HSE06 on r²SCAN geometries gives an O atom (bonded to 3 In and 1 Ga; to 2 In and 1 Ga without the defect; 3.55 Å from the defect) at an O vacancy holding one H (charge -1; as H on metal; the missing O was bonded to 2 In and 2 Zn; nearest metals Zn at 1.9 Å, In at 2.0 Å, In at 2.5 Å, Zn at 2.8 Å and In at 3.5 Å) in amorphous InGaZnO4 quenched at 270 K/ps (remark: such values missed their lab check; a learned potential made the glass; metals trap two of the electrons, and in HSE06 such forms are almost never as stable as charge +1; includes a lasting rearrangement of the glass; the sign means little, as η is near 1) a ¹⁷O QCC (C_Q) of -3.58 MHz.